[transition-state theory on rev-vdW-DF2//r²SCAN+rVV10] α-cristobalite SiO2(101) with 4.9 Q3 silanols (single Si-OH) per nm², reaction O-AlMe(OiPr)* + H → O-Al(OiPr)(CH2)* + H2 (hydrogen abstraction by a radical; following O-H* + AlMe2(OiPr) → O-AlMe(OiPr)* + CH4; the grafted Al is bonded to one O and one OH of the surface), 1.63 nm² surface cell (remark: not checked against measurements): lg(r/s⁻¹) per free surface site, gas → TS, 1 Torr, 100 °C = 5.1, lg(r/s⁻¹) per free surface site, gas → TS, 1 Torr, 200 °C = 5.0, lg(r/s⁻¹) per free surface site, gas → TS, 1 Torr, 300 °C = 4.9, lg(r/s⁻¹) per free surface site, gas → TS, 1 Torr, 400 °C = 4.9
[transition-state theory on rev-vdW-DF2//r²SCAN+rVV10] Si(100)-(2×1):F with one F on each dimer atom, etch step F2(g) → F (on a further Si and a further Si) + F (on the site's own Si), with the surface's Si-Si parted (the first reaction of F2 near the Si-Ge back bond of (*Ge)2SiF2; once the site has reacted with 1 F2; Ge in place of three of the site's Si neighbours), 1.18 nm² surface cell (remark: r2SCAN+rVV10 missed its lab check on barriers; another bond may react more easily; the saddle may be that of another motion): log10 of the pseudo-first-order rate constant in s⁻¹ per free site, from the gas at 1 Torr and 25 °C = 3.0, log10 of the pseudo-first-order rate constant in s⁻¹ per free site, from the gas at 1 Torr and 250 °C = 3.1, log10 of the pseudo-first-order rate constant in s⁻¹ per free site, from the gas at 1 Torr and 600 °C = 3.3
[transition-state theory on HSE06-D3(BJ)//r²SCAN+rVV10] Si0.5Ge0.5(100)-(2×1), with one Cl on each dimer atom, etch step (*Si)2(*SiCl)GeCl + Cl2(g) → (*Si)2GeCl2 + *SiCl2 (Cl2 breaking the Ge-Si dimer bond), at a site where one Ge atom starts bonded to Cl at 2.16, Si at 2.40, Si at 2.41, Si at 2.46 Å, 1.22 nm² cell (remark: r2SCAN+rVV10 missed its lab check on barriers; a lower path may exist; one random arrangement of the alloy): log10 of the pseudo-first-order rate constant in s⁻¹ per free site, from the gas at 1 Torr and 25 °C = -22.1, log10 of the pseudo-first-order rate constant in s⁻¹ per free site, from the gas at 1 Torr and 250 °C = -11.7, log10 of the pseudo-first-order rate constant in s⁻¹ per free site, from the gas at 1 Torr and 600 °C = -6.1, log10 of the first-order rate constant in s⁻¹ for reaction of the adsorbed reactant at 25 °C = -15.4, log10 of the first-order rate constant in s⁻¹ for reaction of the adsorbed reactant at 250 °C = -3.9